B1 Cs1 Na2 P2 in I4/mmm, gap: HSE06, wavelength: 589, thickness: 500 by r2SCAN with independent particles and HSE06's gap, at long wavelengths → independent-particle refractive index in the long-wavelength limit 2.21, long-wavelength birefringence in the independent-particle approximation 0.650
YMgS2F in P4/nmm by r2SCAN → formation energy -2.65 eV per atom
NiAs-type TiSe by r2SCAN → density 5.83 g/cc, E_hull (compound itself excluded from the hull) 34 meV atom⁻¹, cohesive energy per atom 4.85 eV per atom, density of states at the Fermi level 0.56 per eV per atom
TmCu2In in Fm-3m by r2SCAN (remark: 4f levels left out) → computed energy gap 0.00 eV
O6 U1 V2 in P-1 by r2SCAN+U → average volume per atom 11.5 Å³ per atom
Rh4 Sb1 Sc1 Ti2 in P4/mmm by r2SCAN → formation energy -0.79 eV per atom
claudetite II (As2O3) in P21/c by HSE06+D3 → formation energy -1.19 eV per atom; vs experiment: formation enthalpy -156.2 kcal/mol (claudetite, single crystal, 298 K)
Fe3 O6 Ti1 in P1, element: Fe by PBEsol+U+V (U and V by linear response) → energy gap at the PBEsol+U+V level 2.91 eV
Al1 Cr1 Si1 in P3212 by r2SCAN → average volume per atom 12.7 Å³ per atom
Ba1 Bi1 Li1 in P-62m by r2SCAN+rVV10 → density 5.84 g/cc, E_hull (compound itself excluded from the hull) 52 meV atom⁻¹, cohesive energy per atom 3.11 eV per atom
Ba9 Ni1 in P1 by PBEsol → magnetic moment per atom 0.00 μB/atom
Cd1 Pb1 Te2 in P212121 by r2SCAN+rVV10 → shear elastic modulus 15.5 GPa, modulus of elasticity in tension 40.2 GPa